DFT results

| Compound | Symmetry | System | Functional | Result |
|---|---|---|---|---|
| AlCuAgTi | P4mm | - | DFT-LDA | density of electronic states g(E) within roughly 0.2 eV on either side of the Fermi level 0.716 states/eV per atom; mean Fermi velocity ⟨v_F⟩ 3.470 10⁵ m/s |
| Mg3Si2(100) slab | P4_32_12 | 7.8 Å film | r²SCAN | density of electronic states g(E) within roughly 0.2 eV on either side of the Fermi level 0.185 states/eV per atom |
| TiZrN(001) slab | C2/m | 14.8 Å film | r²SCAN | density of electronic states g(E) within roughly 0.2 eV on either side of the Fermi level 0.817 states/eV per atom |
| PtTa(101) slab | P4/mmm | 9.2 Å film | MGGAC | density of electronic states g(E) within roughly 0.2 eV on either side of the Fermi level 0.750 states/eV per atom |
| Sn2Cu(001) slab | Pnma | 5.9 Å film | SG4 | density of electronic states g(E) within roughly 0.2 eV on either side of the Fermi level 0.484 states/eV per atom |
| Mg6Ga5Al | Immm | (001) surface, 12.8 Å film | GGA-PBEsol | density of electronic states g(E) within roughly 0.2 eV on either side of the Fermi level 0.388 states/eV per atom |
| Au4TiMg(110) slab | P4/mmm | 9.6 Å film | r²SCAN+SOC | density of electronic states g(E) within roughly 0.2 eV on either side of the Fermi level 0.713 states/eV per atom |
| Mo2WGe6(010) slab | Immm | 16.4 Å film | DFT-LDA | density of electronic states g(E) within roughly 0.2 eV on either side of the Fermi level 0.577 states/eV per atom |
| Ga3Co4Ge(110) slab | P4/mmm | 6.0 Å film | GGA-PBEsol | density of electronic states g(E) within roughly 0.2 eV on either side of the Fermi level 0.676 states/eV per atom; spin polarisation in the vicinity of the Fermi level -8.82 %; largest local spin magnetic moment μ_spin 0.251 Bohr magnetons |
| NbSi | P213 | (001) surface, 7.5 Å film | WC | density of electronic states g(E) within roughly 0.2 eV on either side of the Fermi level 0.602 states/eV per atom |
| Al4CuNi2(11-20) slab | R3m | 6.9 Å film | r²SCAN | density of electronic states g(E) within roughly 0.2 eV on either side of the Fermi level 0.530 states/eV per atom |
| ScSbSe(110) slab | P4/nmm | 8.0 Å film | r²SCAN+rVV10 | density of electronic states g(E) within roughly 0.2 eV on either side of the Fermi level 0.505 states/eV per atom |
| Pd6Y2B(0001) slab | R-3m | 9.3 Å film | mBEEF | density of electronic states g(E) within roughly 0.2 eV on either side of the Fermi level 0.423 states/eV per atom |
| Nb2VC2 | C2/m | (001) surface, 16.5 Å film | v2-sregTM | density of electronic states g(E) within roughly 0.2 eV on either side of the Fermi level 0.572 states/eV per atom |
| Al4PtGe | - | (101) thin film, about 14 Å thick (on the ordered crystal's own axes) | r²SCAN | density of electronic states g(E) within roughly 0.2 eV on either side of the Fermi level 0.211 states/eV per atom |
| Sn6Au3Pd(11-20) slab | P3m1 | 4.5 Å film | r²SCAN | density of electronic states g(E) within roughly 0.2 eV on either side of the Fermi level 0.558 states/eV per atom |